First-principles data

BEEF-vdW run on tetragonal RhTi finished: lattice constant a = 2.976 angstrom, c-axis length = 3.412 angstrom [lab value: a = 2.95, c = 3.36 Å (tetragonally distorted CsCl type)]
r2SCAN+D4 run on A15 IrV3 (space group Pm-3n, #223) finished: lattice constant a = 4.745 angstrom [lab value: a = 4.79 Å (A15)]
r2SCAN-L run on wurtzite ZnS (space group P63mc) finished: lattice constant a = 3.812 angstrom, c-axis length = 6.252 angstrom [lab value: a = 3.819, c = 6.246 Å (wurtzite)]
optB86b-vdW run on ErPt3 (space group Pm-3m) finished: lattice constant a = 4.070 angstrom [lab value: a = 4.05 Å (ordered Cu3Au type)]